{"compound": "Mo1 Nb1 P3 Ta1", "space_group": "No. 8", "system": "(010) surface plane, thickness t = 6.5 Å", "method": "HSE06", "average DOS within approximately ±0.2 eV of the Fermi level [states/eV per atom]": 0.464}
{"compound": "Co7 Mo2 Nb3 W1", "space_group": "No. 160", "system": "Ti_Mo (8-fold site), 1 out of 8", "method": "PBEsol", "lattice parameter a [angstrom]": 4.747, "lattice constant c [angstrom]": 25.44, "mean distance between the dopant and its 8 nearest neighbours [angstrom]": 2.603, "lattice volume change on a per-atom basis [%]": 0.036}